Simulation summary

compound  space group  system  theory  remark  result
fluorinated m-HfO2(-111) slab with 18.3 F atoms per nm² of surface  -  N atom (bonded to 2 C and Hf; one of 2 alike) of intact adsorbed Hf(NMe2)4, 0.76 nm⁻² coverage  r²SCAN ΔSCF on r²SCAN+rVV10 geometries  not checked against measurements; the surface is metastable, as it has a lower form; a bond of the surface opens  N 1s binding energy minus that of N bonded to 2 C and one Hf in Hf(NMe2)4 gas 1.79 eV; N 1s core-level shift in the initial-state approximation, referenced to N bonded to 2 C and Hf in gas-phase Hf[N(CH3)2]4 2.67 eV; N 1s binding-energy shift due to final-state effects, relative to nitrogen bonded to 2 C and Hf in gaseous tetrakis(dimethylamido)hafnium -0.88 eV
ordered Hf0.5Zr0.5O2  Pc, #7  (Mg_Hf + N_O) complex, polar orthorhombic phase, Hf and Zr in alternate (001) planes, charge -1, on the O site with 2 Hf at 2.04 to 2.14 Å and 1 Zr at 2.17 Å, atom: N with 1 O at 1.52 Å, 1 Hf at 2.11 Å, 2 Zr at 2.19 to 2.69 Å and 1 Mg at 2.27 Å, part of the defect  HSE06 ΔSCF on r²SCAN geometries  such values missed their lab check  N 1s core-level binding energy shift relative to substitutional N on the O site in charge state -1 1.96 eV
surface of dried amorphous SiO2, with exposed Si atoms under strain and 1.4 free OH per square nanometre  -  N atom (in C9H24N3Zr; bonded to 2 C and Zr; N-C 1.45 to 1.47 Å, N-Zr 2.12 Å) of reacted Zr(NEtMe)4 (split into C9H24N3Zr (on O and Si) and C3H8N (on Si)), 0.69 nm⁻² coverage  HSE06 ΔSCF on r²SCAN+rVV10 geometries  not checked against measurements; one small patch, and a learned potential made the glass; the surface is metastable, as it has a lower form; other products may be lower  N 1s core-electron binding energy shift ΔCEBE relative to N with 2 C and Zr as bonded neighbours in Zr(NEtMe)4 vapour -0.31 eV
amorphous InGaZnO4 surface at a coverage of 6.9 OH per nm²  -  N atom (bonded to 2 C, and to Zn of the surface) of intact adsorbed pyridine, 0.86 nm⁻² coverage  HSE06 ΔSCF on r²SCAN+rVV10 geometries  not checked against measurements; one small patch, and a learned potential made the glass; the surface is metastable, as it has a lower form; a bond of the surface opens  core-level N 1s binding-energy shift (relative to N bonded to 2 C in gaseous pyridine) 0.15 eV
structural model 2 of the SiO2 film on Si3N4  -  N atom (bonded to 3 Si at 1.71 to 1.73 Å; 1.7 Å from the defect's centre; 6.2 Å into the amorphous Si3N4 from the interface) at a Si dangling bond (backed by three N) (charge -1; 5.4 Å into the amorphous Si3N4 from the interface) in a stack  HSE06 ΔSCF  atoms' shifts narrowly missed their lab check; one small model of the interface; the defect has rebonded away from its first site; not converged with the cell's size  N 1s BE shift vs. the same atom without the defect -0.36 eV
beta-Si3N4  -  (C_N + C_N) complex, charge 0, on the N site with 3 Si at 1.73 Å, atom: N with 3 Si at 1.70 to 1.72 Å, 2.8 Å from the defect  r²SCAN ΔSCF  such values missed their lab check  ΔEB(N 1s) relative to the same site in the perfect lattice -0.32 eV; N 1s BE shift referenced to the mean over N sites in the pristine host -0.22 eV; initial-state N 1s binding-energy shift with respect to the corresponding site in the pristine crystal -0.35 eV; final-state term of the N 1s CLS (referenced to the equivalent site in the defect-free bulk) 0.03 eV
bare Ru(0001)  -  N atom (in H3N2; bonded to H and N, and to 2 Ru of the surface) of the adsorbed product of the step N2H4 → NHNH2* + H* (N2H4 dissociates at a bond to H), coverage 0.99 per nm²  RPBE ΔSCF on r²SCAN+rVV10 geometries  not checked against measurements; the product may have lower forms  binding-energy shift ΔEB of the N 1s level from that of N bound to 2 H and one N in gaseous N2H4 after addition of the adsorbate-free surface's work function φ -1.79 eV
clean Rh(111)  -  N atom (in C2H6N; bonded to 2 C, and to 2 Rh of the surface) of the adsorbed product of the step Hf(NMe2)4 → Hf(NMe2)3* + NMe2*, 1.01 nm⁻² coverage  RPBE ΔSCF on r²SCAN+rVV10 geometries  not checked against measurements; the product may have lower forms  N 1s core-level shift relative to N bonded to 2 C and Hf in gas-phase Hf(NMe2)4 (adsorbate-free surface's work function added) 0.55 eV
Si(100)-(2×1) with one OH and one H coadsorbed on each dimer in a non-alternating arrangement along the row  -  N atom (in C6H19N3Sn; bonded to H, 2 C and Sn; donating an H bond to O) of reacted Sn(NMe2)4 (split into C6H19N3Sn (with H from the slab, on Si) and C2H6N (on Si)), 0.85 nm⁻² coverage  PBEsol ΔSCF on r²SCAN+rVV10 geometries  not checked against measurements; other products may be lower  N 1s binding energy shift with respect to N bound to 2 C and one Sn in gas-phase TDMASn 0.82 eV
wurtzite GaN  P63mc, #186  Pt_i, charge 0, atom: N with 3 Ga at 1.87 to 1.96 Å and 1 Pt at 2.05 Å, 2.0 Å from the defect  HSE06 ΔSCF on r²SCAN geometries  such values missed their lab check  EB(N 1s) − EB(N 1s, perfect crystal) -0.63 eV
BN  F-43m  C on B's site next to O on N's site, charge 0, atom: N with 1 C at 1.46 Å and 3 B at 1.54 to 1.58 Å, 1.5 Å from the defect  PBEsol ΔSCF on r²SCAN geometries  such values missed their lab check  EB(N 1s) − EB(N 1s, perfect crystal) 0.75 eV
Si3N4 on the polar faces of GaN  -  N atom (bonded to 3 Si at 1.63 to 1.80 Å; 3.8 Å from the defect's centre; 4.1 Å into the amorphous Si3N4 from the interface at the Ga face (0001) of GaN) at an N vacancy (charge -1; 5.5 Å into the amorphous Si3N4 from the interface at the Ga face (0001) of GaN) in a stack  PBEsol ΔSCF on HSE06 geometries  atoms' shifts narrowly missed their lab check; one small model of the interface; includes a wider rearrangement of the stack; atoms move off their sites; a bond of the stack has broken  N 1s BE shift vs. the same atom without the defect -1.09 eV; N 1s core-level shift in the initial-state approximation, with respect to the same atom in the absence of the defect -1.14 eV; contribution of final-state screening to the nitrogen 1s XPS shift compared with the same atom without the defect 0.05 eV
OH-terminated AlN(0001) with H2O replacing OH on one in four of the top Al atoms  -  surface N atom (bonded to 4 Al; 2.4 Å below the surface's top heavy atom; one of 12 alike)  PBEsol ΔSCF on r²SCAN+rVV10 geometries  its lab check passed, but had no case like this; the slab has an unscreened polarization field; the surface is metastable, as it has a lower form; the slab's own field lowers the top's lines by roughly 0.55 eV against the substrate's  N 1s BE shift from the substrate signal -0.15 eV
clean Mo(110)  -  N atom (bonded to C and N, and to Mo of the surface) of intact adsorbed 1,2,4-triazole, 0.89 nm⁻² coverage  r²SCAN ΔSCF on r²SCAN+rVV10 geometries  not checked against measurements  core-level N 1s binding-energy shift (relative to N bonded to C and N in gaseous triazole, after adding the adsorbate-free surface's work function) -2.45 eV; initial-state part of the N 1s shift (relative to N bonded to C and N in gaseous triazole, after adding the adsorbate-free surface's work function) 1.10 eV; final-state (screening) part of the N 1s shift (relative to N bonded to C and N in gaseous triazole, after adding the adsorbate-free surface's work function) -3.55 eV
O-enriched TiN(001)/monoclinic HfO2(010)/TiN(001) heterostructure (O excess of 3.7 nm⁻²)  -  N atom (bonded to 1 N at 1.32 Å and 3 Ti at 1.93 to 2.00 Å; 2.5 Å from the defect's centre; 0.3 Å into the electrode from the electrode's outer plane) at interstitial O (2.3 Å into the electrode from the electrode's outer plane) in a stack  LAK ΔSCF on r²SCAN geometries  atoms' shifts narrowly missed their lab check; one small model of the interface; includes a wider rearrangement of the stack; atoms move off their sites  N 1s BE shift vs. the same atom without the defect 0.60 eV
clean RuAl(110) surface  -  N atom (bonded to 2 C and Si, and to Ru of the surface; one of 2 alike) of intact adsorbed SiH(NMe2)3, 1.00 nm⁻² coverage  PBEsol ΔSCF on r²SCAN+rVV10 geometries  not checked against measurements; at best metastable, as a reacted form is lower; the hole is probably overscreened in this small cell  N 1s core-electron binding energy shift (ΔCEBE) from N attached to 2 C and one Si in gaseous (Me2N)3SiH, with the substrate's pre-adsorption work function φ added 0.73 eV